[PBE] orthorhombic LiBiI4 (space group Imma), +1% (001) biaxial strain, out-of-plane dimension fixed (remark: doubtful): hole mass (harmonic mean over directions) = 1.765 m_e
[r2SCAN] rutile SnO2 (space group P42/mnm), +1.5% biaxial strain in the (110) plane: hole mass (harmonic mean over directions) = 1.462 m_e, energy relative to the unstrained cell = 8.385 meV/atom, mean in-plane stress, positive in tension = 7.598 GPa
[PBEsol] perovskite potassium magnesium fluoride (space group Pm-3m) (remark: doubtful): hole mass (harmonic mean over directions) = 2.455 m_e
[AM05] rhombohedral ordered Cd0.5Zn0.5Se (space group R3m): hole mass (harmonic mean over directions) = 0.204 m_e
[r2SCAN] thortveitite-type cadmium pyrovanadate: hole mass (harmonic mean over directions) = 2.073 m_e
[PBE] trigonal potassium aluminum molybdate (space group P-3m1) (remark: doubtful): hole mass (harmonic mean over directions) = 2.740 m_e
[PBE] rhombohedral SbFeO3 (space group R3c): hole mass (harmonic mean over directions) = 4.808 m_e, largest spin moment on one atom = 3.683 μB
[PBE] zinc-blende beryllium sulfide, ε_[001] = -1%, uniaxial: hole mass (harmonic mean over directions) = 0.461 m_e, energy relative to the unstrained cell = 0.563 meV/atom, uniaxial stress, positive in tension = -1.216 GPa
[r2SCAN] hexagonal ordered ScGa0.5Al0.5O3 (space group P-6m2), ε_biax = -1% in the (0001) plane: hole mass (harmonic mean over directions) = 1.188 m_e
[r2SCAN+rVV10] hexagonal hafnium silicate (space group P6_3mc) (remark: doubtful): hole mass (harmonic mean over directions) = 2.159 m_e
[PBE] trigonal lanthanum scandate (space group P3m1): hole mass (harmonic mean over directions) = 1.944 m_e
[r2SCAN] orthorhombic ordered SrHf0.5Ti0.5O3 (space group Amm2), +3% (001) biaxial strain, out-of-plane dimension fixed (remark: doubtful): hole mass (harmonic mean over directions) = 1.484 m_e
[PBE] HfSO5 (space group Pnma) (remark: doubtful): hole mass (harmonic mean over directions) = 1.633 m_e
[PBEsol] tetragonal thallium tetrafluoroaluminate (space group I4/mcm), +1.5% (110) biaxial strain, out-of-plane dimension fixed (remark: doubtful): hole mass (harmonic mean over directions) = 1.284 m_e
[GLLB-SC] monoclinic ordered Sn0.25Ge0.75Se0.5S0.5 (space group Pm), ε_biax = +1.5% in the (001) plane: hole mass (harmonic mean over directions) = 0.551 m_e
[PBE] InLi3O2 (space group R-3m): hole mass (harmonic mean over directions) = 1.463 m_e